Computed values

| formula | space group | theory | remark | formation energy referenced to the R$\bar{3}$m phases of Hf$_{4}$CN$_{3}$ and Zr$_{4}$CN$_{3}$ [meV per atom] |
|---|---|---|---|---|
| Hf5Zr3C2N6 | Pm | LDA | doubtful: it includes the strain energy of another functional's geometry | 5.218 |